Simulation summary

According to PBEsol, cubic Mo4Co4SiGe3 (space group P-43m, No. 215) has a net magnetization of 0.24 μB per atom.
At the MS2 level, monoclinic Au2Co2TeO6 (space group C2/m, No. 12) shows a net magnetization of 0.55 μB per atom.